Crystal & Symmetry & System & Theory & Remark & Surface formation energy [J m⁻²] \\
\hline
BaSrCrO4 & P21/m & (100) surface, 11.1 Å film & HSE06 & - & 0.63 \\
AgCd2GaSe4(010) slab & Cm & 4.2 Å thin film & PBEsol & - & 0.24 \\
monoclinic RuP4(010) slab & - & 11.6 Å thin film & HSEsol & doubtful: it includes the strain energy of another functional's geometry & 2.17 \\
Rb2VSe5(001) slab & C2 & 14.8 Å thin film & r2SCAN & not the ground state & 0.23 \\